DFT results

Cs2TiBrI2Cl3 [Cm, monoclinic] by GGA-PBE (remark: doubtful: it includes the strain energy of another functional's geometry) → energy of mixing from Cs2TiBrI5 and Cs2TiBrCl5 in the I4mm structure 5.845 meV/atom